Computed values

HSE run on TaCr2 [Fd-3m], +2.25% biaxial strain in the (111) plane finished: minimum optical phonon frequency ω_min at the Γ point (imaginary modes negative) = 145.7 cm⁻¹
HLE16 run on CsAgC₂ (cesium silver carbide) [P4/mmm] finished: average high-frequency dielectric constant = 2.394, directionally averaged long-wavelength refractive index = 1.547, birefringence (n_e − n_o) = 0.268
MS0 run on La₂CuSi (lanthanum copper silicide) [Fm3̄m] finished: DOS within ~0.2 eV of E_F = 0.847 states/eV per atom, ⟨v_F⟩ = 2.742 10⁵ m/s
optPBE-vdW run on ordered AlP₀.₇₅Sb₀.₂₅ [Amm2] finished: volume per atom = 23.1 Å³/atom